At the r2SCAN+rVV10 level, wurtzite AlN alloyed with In at 4.17% of the cation sites (0 GPa, one Al46In2N48 quasirandom supercell, spatially uniform +P to −P switching through P6_3/mmc) (remark: not checked against measurements) shows a ferroelectric switching barrier of 249.4 meV per formula unit, a total energy change on polarization reversal with the dopant configuration frozen of 0.0 meV per formula unit and a Ps = ΔP/2 along the c axis of 133.9 μC cm⁻².
According to CCSD(T)//ωB97X-D3(BJ), the gas-phase reaction e + PtO(OH) → OH⁺ + PtO + 2e (remark: not checked against measurements; some of this molecule's thresholds have a large triples correction; spin-contaminated) has a minimum energy thermochemically required for the reaction at 0 K of 16.39 eV.
According to RPBE ΔSCF on r2SCAN+rVV10 geometries, a C atom (bonded to 3 H and O) of intact adsorbed MeOH on Ir(111), with a quarter layer of O in fcc hollows (2×2) (coverage 0.98 per nm²) has a BE(C 1s) relative to the Fermi edge with single-line experimental calibration of 286.05 eV.
At the ωB97M-V//ωB97X-D3(BJ) level, gaseous AlCl3(C2H4) (name: trichloro(ethylene)aluminium) (remark: DFT may falsely share the charge between the ion's pieces) shows an energy of the optimised cation (weakly bound fragments) relative to the cation at the neutral geometry of -1.08 eV.
According to optB88-vdW//r2SCAN+rVV10, the reaction RuO4 → RuO3* + O* at a full inhibitor layer of bis(dimethylamino)dimethylsilane (bound by SiMe2(NMe2)2 → SiC4H12N* + C2H6N*; 1.1 per nm²), less one molecule per cell, on TiN(100) (clean surface) (supercell area of 1.78 nm²) (remark: not checked against measurements; from a constrained structure, not a true saddle; its electronic state is in doubt; other bonds change too) has an apparent barrier (transition state vs. separated reactants) of -6.61 eV and a transition-state destabilization by the inhibitor (positive if raised), inhibited minus uninhibited surface at their respective best sites of -0.54 eV.
At the r²SCAN level, an isolated Ru atom dissolved in a-SiOC (9% C, no H) (q = +2, average of the lowest-energy sites of the cells) (remark: the glass is a bond-switching model) shows a Bader charge on the Ru atom of 0.45 e and a total spin moment M_tot of 1.3 μ_B.
At the RPBE//rev-vdW-DF2 level, the reaction CH3CCH* + O* → CH2CCH* + OH* on the Mo(110) surface (remark: not checked against measurements) shows a ΔE_rxn (species adsorbed separately) of 1.32 eV.
At the ωB97M-V/SMD//B3LYP-D4 level, the intermediate in the aqueous cleavage of the Si-C bond of Si(OH)2F-CH2SiH3 (a cluster model of SiC or SiCO) by acid hydrolysis with H3O⁺ (3 further explicit waters, etchant at 1 mol/L, direct path with no adduct; at this point: with the bond whole) shows a WBI of the Si–C bond to the leaving group of 0.46, an IAO charge on the central Si atom of 2.00 e and an IAO charge on the leaving C of -1.05 e.